First-principles data

Within PBEsol, monoclinic Ca$_2$SrAl$_2$As$_4$ (calcium strontium aluminum arsenide) (C2/m, No. 12) (+4.5% shear strain between [001] and [010]) is found to have an E$_{strain}$ of 2.576 meV per atom and a tangential stress of 0.777 GPa.